Calculations on HfPuK2Se4 [P2/m] with r²SCAN+rVV10 yield a computed energy gap of 0.00 eV.
With DFT (r2SCAN), we obtain for InAgSrBa [Amm2] an abs(C_Q) for Sr of 38.4 MHz, a highest Sr NQR frequency of 6.37 MHz, a main component V_zz of the EFG tensor at Ag of 12.6 ×10²¹ V/m², an EFG asymmetry parameter η at the Ag site of 0.87, a main component V_zz of the EFG tensor at In of 8.77 ×10²¹ V/m² and an EFG asymmetry parameter η at the In site of 0.69.